Simulation summary

vacuum-separated HfO2 (001) slab containing 6 cation planes and constructed from the tetragonal structure (space group P42/nmc), indexed on a 3.6 × 3.6 × 5.2 Å cell, with 2 HCl taken up on each face per 25 Å² cell / one-shot HSE06 on r2SCAN+rVV10 orbitals and geometries (remark: this method missed its lab check; sensitive to the arrangement of H; the k-mesh can miss a band edge) / ionisation energy from the bulk band edge (mean of both faces): 9.91 eV